First-principles data

When Mn2RuPtP2 (space group Pmn21) is calculated with DFT (PBEsol), the density of states N(E) averaged over approximately E_F ± 0.4 eV is 0.445 states/eV per atom, the spin polarization near E_F is -21.93 % and the maximum local spin moment is 2.934 μB.

We ran DFT-LDA on carborundum(10-10) (space group P63/mmc, no. 194) (9.9 Å thick film) and found that its density of states N(E) averaged over approximately E_F ± 0.2 eV is 0.439 states/eV per atom.